DFT results

With r2SCAN+U, we obtain for Li₄V₃(CO₃)₆ in P1̄, no. 2 a mean Bader charge (Li) of 0.91 e, a mean Bader charge (V) of 1.91 e, a mean Bader charge (C) of 2.38 e and a mean Bader charge (O) of -1.31 e.
Calculations on VCrMnIr in F4̄3m, no. 216 with r2SCAN meta-GGA yield a mean Bader charge (V) of 1.02 e, a mean Bader charge (Cr) of 0.39 e, a mean Bader charge (Mn) of 0.55 e and a mean Bader charge (Ir) of -1.96 e.
With r2SCAN meta-GGA, we obtain for FeNi₂Rh in I4̄m2, no. 119 a mean Bader charge (Fe) of 0.59 e, a mean Bader charge (Ni) of -0.02 e and a mean Bader charge (Rh) of -0.55 e.
With r2SCAN meta-GGA, we obtain for PdCr₆S₈ in R3̄, no. 148 a mean Bader charge (Pd) of 0.25 e, a mean Bader charge (Cr) of 1.23 e and a mean Bader charge (S) of -0.95 e.
With r2SCAN+rVV10, we obtain for La4P3Cl in Cmmm a mean Bader charge (La) of 1.61 e, a mean Bader charge (P) of -1.83 e and a mean Bader charge (Cl) of -0.93 e.
With r2SCAN+rVV10, we obtain for Cs₂SrBrCl₃ in Immm, no. 71 a mean Bader charge (Cs) of 0.88 e, a mean Bader charge (Sr) of 1.59 e, a mean Bader charge (Br) of -0.80 e and a mean Bader charge (Cl) of -0.85 e.
Calculations on Ni₉Ge₂S₂ in I4̄m2, no. 119 with r2SCAN meta-GGA yield a mean Bader charge (Ni) of 0.10 e, a mean Bader charge (Ge) of 0.21 e and a mean Bader charge (S) of -0.67 e.
With r2SCAN meta-GGA, we obtain for ScMgPdCu in F-43m a mean Bader charge (Sc) of 1.57 e, a mean Bader charge (Mg) of 1.55 e, a mean Bader charge (Pd) of -1.92 e and a mean Bader charge (Cu) of -1.20 e.
Calculations on Ba₃MgIrO₆ in R3̄c, no. 167 with r2SCAN meta-GGA yield a mean Bader charge (Ba) of 1.53 e, a mean Bader charge (Mg) of 1.74 e, a mean Bader charge (Ir) of 1.60 e and a mean Bader charge (O) of -1.32 e.
Calculations on ScPt3Zn2 in P4/mmm with r2SCAN meta-GGA yield a mean Bader charge (Sc) of 1.63 e, a mean Bader charge (Pt) of -0.97 e and a mean Bader charge (Zn) of 0.64 e.
Calculations on chromium(II) chloride (CrCl₂) in Pnnm, no. 58 with r2SCAN+U yield a mean Bader charge (Cr) of 1.38 e and a mean Bader charge (Cl) of -0.69 e.
With r2SCAN+U+rVV10, we obtain for CsCuMnBr₆ in P1, no. 1 a mean Bader charge (Cs) of 0.86 e, a mean Bader charge (Cu) of 0.77 e, a mean Bader charge (Mn) of 1.42 e and a mean Bader charge (Br) of -0.51 e.
Calculations on Sc₂Ag in Cmcm, no. 63 with r2SCAN meta-GGA yield a mean Bader charge (Ag) of -1.81 e.
With r2SCAN meta-GGA, we obtain for V₃Mn₈In in P3m1, no. 156 a mean Bader charge (V) of 0.73 e, a mean Bader charge (Mn) of -0.26 e and a mean Bader charge (In) of -0.14 e.
Calculations on Rh5Zn2InB2 in P4/mbm with r2SCAN meta-GGA yield a mean Bader charge (Rh) of -0.43 e, a mean Bader charge (Zn) of 0.65 e, a mean Bader charge (In) of 0.56 e and a mean Bader charge (B) of 0.14 e.
With r2SCAN+rVV10, we obtain for Tb₆FeBi₂ in P6̄2m, no. 189 a mean Bader charge (Tb) of 1.02 e, a mean Bader charge (Fe) of -2.37 e and a mean Bader charge (Bi) of -1.89 e.
With r2SCAN+rVV10, we obtain for C₈H₈I₂ in P2₁/c, no. 14 a mean Bader charge (C) of -0.06 e, a mean Bader charge (H) of 0.07 e and a mean Bader charge (I) of -0.03 e.
With r2SCAN meta-GGA, we obtain for Pt₉AgGa₂ in P4/mmm, no. 123 a mean Bader charge (Pt) of -0.26 e, a mean Bader charge (Ag) of 0.33 e and a mean Bader charge (Ga) of 1.03 e.
Calculations on NaFeP₂O₆F₂ in P2₁/c, no. 14 with r2SCAN+U yield a mean Bader charge (Na) of 0.91 e, a mean Bader charge (Fe) of 2.09 e, a mean Bader charge (P) of 3.91 e, a mean Bader charge (O) of -1.52 e and a mean Bader charge (F) of -0.84 e.
Calculations on Ni3Cu2Ga8 in Cmmm with r2SCAN meta-GGA yield a mean Bader charge (Ni) of -0.45 e, a mean Bader charge (Cu) of -0.44 e and a mean Bader charge (Ga) of 0.28 e.
With r2SCAN meta-GGA, we obtain for KRhF₆ in R3̄, no. 148 a mean Bader charge (K) of 0.93 e, a mean Bader charge (Rh) of 2.28 e and a mean Bader charge (F) of -0.54 e.
Calculations on yttrium hexacyanocobaltate (YCo(CN)₆) in P6₃/mmc, no. 194 with r2SCAN meta-GGA yield a mean Bader charge (Y) of 2.36 e, a mean Bader charge (Co) of 1.02 e, a mean Bader charge (C) of 0.95 e and a mean Bader charge (N) of -1.51 e.
With r2SCAN meta-GGA, we obtain for Ba2SrTaO6 in C2/m a mean Bader charge (Ba) of 1.59 e, a mean Bader charge (Sr) of 1.59 e, a mean Bader charge (Ta) of 3.00 e and a mean Bader charge (O) of -1.30 e.
Calculations on K2Pt(SH)6 in P-3 with r2SCAN+rVV10 yield a mean Bader charge (K) of 0.85 e, a mean Bader charge (Pt) of 0.58 e, a mean Bader charge (H) of -0.01 e and a mean Bader charge (S) of -0.37 e.
Calculations on Fr2NaYbAt6 in Fm-3m with r2SCAN+rVV10 yield a mean Bader charge (Fr) of 0.84 e, a mean Bader charge (Na) of 0.85 e, a mean Bader charge (Yb) of 1.67 e and a mean Bader charge (At) of -0.70 e.
With r2SCAN+U+rVV10, we obtain for CsFeI3 in C2/c a mean Bader charge (Cs) of 0.84 e, a mean Bader charge (Fe) of 1.08 e and a mean Bader charge (I) of -0.64 e.
With r2SCAN meta-GGA, we obtain for La2YNi2 in P4/mbm a mean Bader charge (La) of 0.98 e, a mean Bader charge (Y) of 0.81 e and a mean Bader charge (Ni) of -1.39 e.
With r2SCAN meta-GGA, we obtain for La3P2O in Pnma a mean Bader charge (La) of 1.69 e, a mean Bader charge (P) of -1.85 e and a mean Bader charge (O) of -1.37 e.
With r2SCAN meta-GGA, we obtain for Sr₅In₄ in C2/m, no. 12 a mean Bader charge (Sr) of 1.27 e and a mean Bader charge (In) of -1.59 e.
With r2SCAN+rVV10, we obtain for RbLaPo₂ in R3̄m, no. 166 a mean Bader charge (Rb) of 0.77 e, a mean Bader charge (La) of 1.70 e and a mean Bader charge (Po) of -1.23 e.
Calculations on K₂CuBr₃ in Pnma, no. 62 with r2SCAN+rVV10 yield a mean Bader charge (K) of 0.84 e, a mean Bader charge (Cu) of 0.49 e and a mean Bader charge (Br) of -0.72 e.
Calculations on C18H12Br5Fe2N6S6 in R3 with r2SCAN+rVV10 yield a mean Bader charge (Fe) of 1.32 e, a mean Bader charge (C) of 0.20 e, a mean Bader charge (N) of -1.27 e, a mean Bader charge (H) of 0.17 e, a mean Bader charge (S) of 0.39 e and a mean Bader charge (Br) of -0.59 e.